Simulation summary

At the DFT (r2SCAN) level, Zr5O3 in P-3c1 shows a crystal density of 7.01 g/cm³, a formation energy ΔEcp relative to the most competing phases of 39 meV atom⁻¹, a cohesive energy (E_coh) of 6.80 eV per atom and a total density of states (TDOS) at EF of 0.18 per eV per atom.

According to r²SCAN+U, Zn4TiO5 in P21/c has a crystal density of 5.38 g/cm³, a formation energy ΔEcp relative to the most competing phases of 56 meV atom⁻¹ and a total density of states (TDOS) at EF of 0.02 per eV per atom.

At the r²SCAN+rVV10 level, Pd5As3 in Cmc21 shows a crystal density of 9.81 g/cm³, a formation energy ΔEcp relative to the most competing phases of 54 meV atom⁻¹, a cohesive energy (E_coh) of 4.25 eV per atom and a total density of states (TDOS) at EF of 0.38 per eV per atom.

At the DFT (r2SCAN) level, CoNi2Ge2 in Pbcm shows a crystal density of 8.57 g/cm³, a cohesive energy (E_coh) of 4.51 eV per atom and a total density of states (TDOS) at EF of 0.467 per eV per atom.

At the DFT (r2SCAN) level, Sn2MgY3 in P4/mmm shows a crystal density of 5.34 g/cm³, a formation energy ΔEcp relative to the most competing phases of 60 meV atom⁻¹, a cohesive energy (E_coh) of 4.12 eV per atom and a total density of states (TDOS) at EF of 0.62 per eV per atom.

At the DFT (r2SCAN) level, MnFeRu4SnSb in P4/mmm shows a crystal density of 10.57 g/cm³, a formation energy ΔEcp relative to the most competing phases of 1 meV atom⁻¹, a cohesive energy (E_coh) of 5.03 eV per atom and a total density of states (TDOS) at EF of 0.55 per eV per atom.

According to DFT (r2SCAN), MoLa2O6 in P-3m1 has a crystal density of 7.02 g/cm³, a formation energy ΔEcp relative to the most competing phases of 133 meV atom⁻¹ and a cohesive energy (E_coh) of 6.44 eV per atom.

According to r²SCAN+D4, GeSb2Po2Se2 in R-3m has a crystal density of 7.19 g/cm³, a formation energy ΔEcp relative to the most competing phases of 33 meV atom⁻¹ and a total density of states (TDOS) at EF of 0.00 per eV per atom.

According to DFT (r2SCAN), monoclinic AlGaO3 has a crystal density of 4.80 g/cm³ and a cohesive energy (E_coh) of 5.66 eV per atom.

At the r²SCAN+rVV10 level, GeS4 in Fdd2 shows a crystal density of 2.39 g/cm³, a formation energy ΔEcp relative to the most competing phases of 25 meV atom⁻¹ and a cohesive energy (E_coh) of 3.49 eV per atom.

At the DFT (r2SCAN) level, MoHf3Mg in Pm-3m shows a crystal density of 10.58 g/cm³, a formation energy ΔEcp relative to the most competing phases of 224 meV atom⁻¹, a cohesive energy (E_coh) of 5.11 eV per atom and a total density of states (TDOS) at EF of 0.88 per eV per atom.

According to DFT (r2SCAN), W2SrO7 in P21/c has a crystal density of 5.31 g/cm³, a formation energy ΔEcp relative to the most competing phases of 92 meV atom⁻¹ and a cohesive energy (E_coh) of 6.33 eV per atom.

According to DFT (r2SCAN), Ta4Sr2H13 in F-43m has a crystal density of 8.34 g/cm³, a formation energy ΔEcp relative to the most competing phases of 4 meV atom⁻¹, a cohesive energy (E_coh) of 3.82 eV per atom and a total density of states (TDOS) at EF of 0.15 per eV per atom.

At the DFT-PBEsol level, CoLa3C3 in P4/mmm shows a crystal density of 6.51 g/cm³, a formation energy ΔEcp relative to the most competing phases of 360 meV atom⁻¹ and a total density of states (TDOS) at EF of 0.81 per eV per atom.

At the r²SCAN+rVV10 level, Pd2NpSb in P63/mcm shows a crystal density of 11.58 g/cm³, a formation energy ΔEcp relative to the most competing phases of 13 meV atom⁻¹, a cohesive energy (E_coh) of 4.92 eV per atom and a total density of states (TDOS) at EF of 0.11 per eV per atom.

According to r²SCAN+rVV10, In2WO7 in P4/nmm has a crystal density of 7.87 g/cm³, a formation energy ΔEcp relative to the most competing phases of 349 meV atom⁻¹, a cohesive energy (E_coh) of 4.92 eV per atom and a total density of states (TDOS) at EF of 0.12 per eV per atom.

According to r²SCAN+rVV10, Ti3AuSb5 in P21/m has a crystal density of 8.30 g/cm³, a formation energy ΔEcp relative to the most competing phases of 110 meV atom⁻¹, a cohesive energy (E_coh) of 3.96 eV per atom and a total density of states (TDOS) at EF of 0.44 per eV per atom.

According to DFT (r2SCAN), Ni2MnY2Si5 in Ibam has a crystal density of 5.42 g/cm³, a formation energy ΔEcp relative to the most competing phases of 27 meV atom⁻¹, a cohesive energy (E_coh) of 5.15 eV per atom and a total density of states (TDOS) at EF of 0.33 per eV per atom.

According to r²SCAN+rVV10, MoSnAu2S6 in P1 has a crystal density of 5.87 g/cm³, a formation energy ΔEcp relative to the most competing phases of 46 meV atom⁻¹ and a cohesive energy (E_coh) of 4.00 eV per atom.

At the DFT (r2SCAN) level, Cr8InCd3AsS15 in Pm shows a crystal density of 4.30 g/cm³, a formation energy ΔEcp relative to the most competing phases of 21 meV atom⁻¹ and a cohesive energy (E_coh) of 3.84 eV per atom.

According to r²SCAN+rVV10, NiCO3·5H2O in P1 has a crystal density of 2.17 g/cm³, a formation energy ΔEcp relative to the most competing phases of 32 meV atom⁻¹ and a cohesive energy (E_coh) of 4.07 eV per atom.

According to DFT (r2SCAN), Li5BiO in Cmcm has a crystal density of 3.79 g/cm³, a formation energy ΔEcp relative to the most competing phases of 49 meV atom⁻¹ and a cohesive energy (E_coh) of 3.02 eV per atom.

According to rev-vdW-DF2, Sn2CuAs2 in R-3m has a crystal density of 6.55 g/cm³, a formation energy ΔEcp relative to the most competing phases of 105 meV atom⁻¹ and a total density of states (TDOS) at EF of 0.40 per eV per atom.

At the DFT (r2SCAN) level, PtCo2W in I-4m2 shows a crystal density of 15.84 g/cm³, a formation energy ΔEcp relative to the most competing phases of 77 meV atom⁻¹, a cohesive energy (E_coh) of 5.83 eV per atom and a total density of states (TDOS) at EF of 0.53 per eV per atom.

At the DFT (r2SCAN) level, CrVGe2 in P21 (non-spin-polarized) shows a crystal density of 7.57 g/cm³, a cohesive energy (E_coh) of 4.00 eV per atom and a total density of states (TDOS) at EF of 0.78 per eV per atom.

According to DFT (r2SCAN), Mo2Sr2O5 in Pbam has a crystal density of 5.42 g/cm³, a formation energy ΔEcp relative to the most competing phases of 196 meV atom⁻¹, a cohesive energy (E_coh) of 5.57 eV per atom and a total density of states (TDOS) at EF of 0.11 per eV per atom.

At the DFT (r2SCAN) level, PdGa2O5 in C2/m shows a crystal density of 6.06 g/cm³, a formation energy ΔEcp relative to the most competing phases of 9 meV atom⁻¹ and a cohesive energy (E_coh) of 4.46 eV per atom.

According to r²SCAN+rVV10, LaHfSbO6 in P21/c has a crystal density of 7.41 g/cm³, a formation energy ΔEcp relative to the most competing phases of 35 meV atom⁻¹ and a cohesive energy (E_coh) of 6.43 eV per atom.

Experiment gives MoC (P-6m2) a density of 8.7 g/cm³ (γ, hexagonal). At the DFT (r2SCAN) level, gamma-MoC in P-6m2 shows a crystal density of 8.67 g/cm³, a formation energy ΔEcp relative to the most competing phases of -59 meV atom⁻¹, a cohesive energy (E_coh) of 6.78 eV per atom and a total density of states (TDOS) at EF of 0.19 per eV per atom.

According to r²SCAN+rVV10, CuZrSbO5 in Cc has a crystal density of 6.09 g/cm³, a formation energy ΔEcp relative to the most competing phases of 111 meV atom⁻¹ and a cohesive energy (E_coh) of 5.51 eV per atom.

At the DFT (r2SCAN) level, InAuZr in F-43m shows a crystal density of 9.89 g/cm³ and a cohesive energy (E_coh) of 4.45 eV per atom.

At the r²SCAN+rVV10 level, InSnBSe5 in P-1 shows a crystal density of 5.63 g/cm³, a formation energy ΔEcp relative to the most competing phases of 54 meV atom⁻¹, a cohesive energy (E_coh) of 3.62 eV per atom and a total density of states (TDOS) at EF of 0.13 per eV per atom.